| Crystal | Symmetry | Case | Functional | Remark | Result |
|---|---|---|---|---|---|
| TiAgSn | #216 | - | PBEsol+SOC | not the ground state | density of states within about 0.2 eV of the Fermi level 1.369 states/eV per atom; largest spin moment on one atom 0.474 μB; largest orbital moment on one atom, in size 0.010 μB |
| MnCuN | P4/nmm | at 12 GPa | r2SCAN-L | - | density of states within about 0.2 eV of the Fermi level 0.358 states/eV per atom; spin polarisation near the Fermi level 23.57 %; largest spin moment on one atom 2.658 μB |